Simulation summary

Task: estimate the r²SCAN on HSE06 geometries result for a defect pair of Al on the Si site and B on the Si site in beta-SiC (3C polytype, charge -1, spin 1/2, about Cs symmetry, nucleus: C with 3 Si at 1.85 to 1.86 Å and 1 Al at 1.96 Å, 3.28 Å from the atom with the most spin, mean of 2 alike) (remark: in a test radical the isotropic part was over 25% off the all-electron value).
Answer: A$_{iso}$(¹³C) 6.97 MHz and dipolar ¹³C hyperfine coupling constant T (A∥ = a$_{iso}$ + 2T) 3.79 MHz

Task: estimate the DFT-HSE06 result for a substitutional W dopant in diamond (C) (charge 0, spin 1, about Td symmetry, nucleus: C with 4 C at 1.53 to 1.55 Å, 4.38 Å from the atom with the most spin, mean of 12 alike).
Answer: A$_{iso}$(¹³C) 0.93 MHz, dipolar ¹³C hyperfine coupling constant T (A∥ = a$_{iso}$ + 2T) 0.22 MHz and N↑ − N↓ in the atom's Voronoi cell 0.001 electrons